Calculated properties

multilayer Ti3C2 MXene by r²SCAN → net spin moment 0.0 Bohr magnetons per atom
SrCu6As4 (space group I4/mmm, no. 139) by r²SCAN → volume per atom 17 Å³/atom
W3NiB3 (space group Cmcm, no. 63) by r²SCAN → volume per atom 10 Å³/atom
K2NiF4-type Sr2CrO4 by r²SCAN+U → magnetization 0.00 T, energy by which FM order is favored over the best competing order -58 meV per magnetic atom
Fe3Ni12Zn (space group P4/mmm) by r²SCAN → highest magnetic moment on any atom 3.17 Bohr magnetons, magnetization 1.14 T, magnitude of the spin polarization at the Fermi level 40 %, energy by which FM order is favored over the best competing order 11 meV per magnetic atom
ZrMnSi (space group Pnma, no. 62) by r²SCAN → density ρ 5.94 g/cc, E_hull (compound itself excluded from the hull) -78 meV per atom, cohesion energy 5.30 eV per atom, DOS at E_F 0.24 per eV per atom
Ba(N3)Cl(001) surface (space group P21/m, no. 11) by r²SCAN → ionization energy 6.0 eV
TiCrAs(10-11) surface (space group P-62m, no. 189) by r²SCAN → work function Φ 3.6 eV
CrGa4 (space group Pnnm), (210) surface by r²SCAN → surface energy γ 0.7 J/m2
LiCaNi2As2 (space group P-3m1, no. 164) by r²SCAN → net spin moment 0.0 Bohr magnetons per atom
TaOs3 (space group P63/mmc, no. 194) by r²SCAN → density ρ 20.94 g/cc, E_hull (compound itself excluded from the hull) 72 meV per atom, cohesion energy 8.20 eV per atom, DOS at E_F 1.27 per eV per atom
YMoN3 (space group C2/c) by r²SCAN → net spin moment 0.0 Bohr magnetons per atom
Li2CdO2 (space group P-3m1, no. 164) by HSE → calculated min. direct gap 3.91 eV
PrNiHg(20-21) surface (space group P-62m, no. 189), non-spin-polarized by r²SCAN → surface energy γ 1.0 J/m2
Al2Te2Se (space group Imm2, no. 44) by r²SCAN+rVV10, Reuss's bound at 300 K → r2SCAN-calculated K_Reuss at 300 K 27.3 GPa
Li5TiAs3 (space group P21/c) by HSE → enthalpy of formation -0.8 eV per atom
Y2Rh2Au (space group Cmmm) by r²SCAN → bulk modulus K 104 GPa
BaMg2Bi2 (space group P-3m1, no. 164) by HSE → calculated bandgap 1.1 eV
BaGdCuO2(BO3) (space group P4bm, no. 100), (201)-oriented surface by r²SCAN (remark: may be polar) → surface energy γ 1.1 J/m2
arsenolite (As4O6) (space group Fd-3m) by r²SCAN → enthalpy of formation -1.3 eV per atom [lab value: formation enthalpy -656.8 kJ/mol for As2O3 (arsenolite, 298 K)]
ZrIrZn (space group Cmcm), (021) surface by r²SCAN → surface energy γ 1.8 J/m2
Sr4V4O11 (space group Pm, no. 6) by r²SCAN+U+rVV10 → net spin moment 0.0 Bohr magnetons per atom
MgAl2Te4(102) surface (space group I-4, no. 82) by r²SCAN → surface energy γ 0.5 J/m2
Mn2GeS4 (space group Pnma) by HSE → calculated bandgap 2.2 eV